Simulation summary

At the TPSS level, tetragonal CrNbCN in #123 shows a magnetization M of 0.00 Bohr magnetons per atom.